Calculated properties

We ran r²SCAN on Dy6UO12 in P21/c and found that its bulk elastic modulus is 150 GPa.